First-principles data

With a mean-field microkinetic model on optB88-vdW//rev-vdW-DF2 (worse than guessing on published processes), we obtain for thermal ALD of Ni2Si on Ni-terminated δ-Ni2Si(100) (axes b < a < c) from Ni(tmeda)Cl2, then SiH3Cl (doses: 10 Pa for 2 s then 100 Pa for 10 s, with 5 s purges, tmeda: tetramethylethylenediamine) (remark: this model missed its lab check; growth from the precursor alone may be false; the model has no sink for the precursor's carbon, so any that stays limits growth; some by-products' volatility is assumed; saturation is unsure, as dense layers rebuild the surface; unlimited, CVD-like growth from an endless supply of gas, off the film's composition; the amount may depend on the film's assumed reach) a net growth per cycle (GPC) of Ni at 300 °C of 47 atoms/nm² and a net growth per cycle (GPC) of Si at 300 °C of 93 atoms/nm².
Calculations on thermal-mode ALD of NiSi, step 1 Ni(CH₂CHCH₂)₂, step 2 Si₂H₆, on the NiSi(111) growth surface with both Ni and Si in the terminating layer (doses: 10 Pa for 2 s then 100 Pa for 10 s, with 5 s purges) with a mean-field microkinetic model on optB88-vdW//rev-vdW-DF2 (worse than guessing on published processes) (remark: this model missed its lab check; growth from the precursor alone may be false; the model has no sink for the precursor's carbon, so any that stays limits growth; unlimited, CVD-like growth from an endless supply of gas, off the film's composition, with solid C favoured; the amount may depend on the film's assumed reach; the precursor alone deposits more if its residues can form a compound) yield a net growth per cycle (GPC) of Ni at 400 °C of 37 atoms/nm² and a net growth per cycle (GPC) of Si at 400 °C of 75 atoms/nm².
Calculations on NiSi₂-on-NiSi₂(111) thermal ALD (Si-terminated starting surface, Ni(CO)₄ pulse, then Si₂Cl₆ pulse, then H₂ pulse) (doses: 10 Pa for 2 s then 100 Pa for 10 s then 100 Pa for 10 s, with 5 s purges) with a mean-field microkinetic model on optB88-vdW//rev-vdW-DF2 (worse than guessing on published processes) (remark: this model missed its lab check; growth from the precursor alone may be false; the model has no sink for the precursor's carbon, so any that stays limits growth; saturation is unsure, as dense layers rebuild the surface; unlimited, CVD-like growth from an endless supply of gas, off the film's composition) yield a net growth per cycle (GPC) of Ni at 300 °C of 1.7 atoms/nm², a net growth per cycle (GPC) of Si at 300 °C of 0.015 atoms/nm², a net growth per cycle (GPC) of Ni at 400 °C of 5.4 atoms/nm² and a net growth per cycle (GPC) of Si at 400 °C of 0.37 atoms/nm².